Computed values

Within r²SCAN, Sc<sub>8</sub>SnSb<sub>5</sub> [I-4, tetragonal] is found to have an on-site magnetic moment m_Sn of -0.08 μB.
Within r²SCAN, Zr<sub>3</sub>NiAl<sub>3</sub>Si<sub>2</sub> [P-62m, hexagonal] (remark: metallic, and in good metals electrons carry most of the heat) is found to have a bulk-to-shear modulus ratio of 1.79, a compressional wave velocity of 6.78 km s⁻¹, a S-wave velocity V<sub>S</sub> of 3.84 km s⁻¹, an average sound velocity of 4.27 km s⁻¹, a Debye temperature θ<sub>D</sub> of 500 K and a minimum lattice contribution to the thermal conductivity of 1.2 W/(m K).
Within r²SCAN, ZrTa<sub>2</sub>Ga<sub>4</sub> [I4/mmm, tetragonal] is found to have a 4d orbital population per Zr atom (occupied states) of 3.0, a centroid of the occupied Zr 4d PDOS (E<sub>F</sub> = 0) of -2.01 eV, a 5d orbital population per Ta atom (occupied states) of 4.2, a centroid of the occupied Ta 5d PDOS (E<sub>F</sub> = 0) of -2.48 eV, a 4s orbital population per Ga atom (occupied states) of 1.0 and a centroid of the occupied Ga 4s PDOS (E<sub>F</sub> = 0) of -7.44 eV.
Within r²SCAN, Ir<sub>2</sub>Pd<sub>3</sub> [R-3m, rhombohedral] is found to have an interband contribution to ε<sub>2</sub> at 0.5 eV of 166, an interband contribution to ε<sub>2</sub> at 0.75 eV of 131, an interband contribution to ε<sub>2</sub> at 1 eV of 97, an interband contribution to ε<sub>2</sub> at 1.25 eV of 49, an interband contribution to ε<sub>2</sub> at 1.5 eV of 34 and an interband contribution to ε<sub>2</sub> at 2 eV of 24.
KFe<sub>2</sub>(PO<sub>4</sub>)<sub>2</sub> [P2<sub>1</sub>/c, monoclinic] was studied in r2SCAN+U, where its net spin moment equals 0.00 μB/atom.
Within r²SCAN, Hf<sub>4</sub>Cu<sub>2</sub>Zn<sub>5</sub> [P2/m, monoclinic] is found to have an average atomic basin volume of hafnium from Bader analysis of 15.7 Å³, an average atomic basin volume of copper from Bader analysis of 16.1 Å³ and an average atomic basin volume of zinc from Bader analysis of 18.0 Å³.
Ag<sub>4</sub>Zn<sub>8</sub>In [Pmm2, orthorhombic] was studied in r²SCAN, where its maximum ρλ over the transport axes equals 18.8 ×10⁻¹⁶ Ω m².
Within r²SCAN, RhPd7Cu4 [P-1] is found to have a DOS(E<sub>F</sub>) of 0.92 per eV per atom.